First-principles data

| Formula | Space group | Case | Theory | Remark | Defect formation energy [eV] |
|---|---|---|---|---|---|
| monoclinic SrZnC₂N₄ | P2₁/m, no. 11 | neutral C_Zn, relative to the pure elements, supercell of 32 atoms | DFT-PBEsol | - | 2.85 |
| cubic Ni₇Sn | Fm3̄m, no. 225 | neutral Nᵢ, supercell of 32 atoms, under tin-rich conditions | DFT (LDA) | doubtful: it includes the strain energy of another functional's geometry | -1.14 |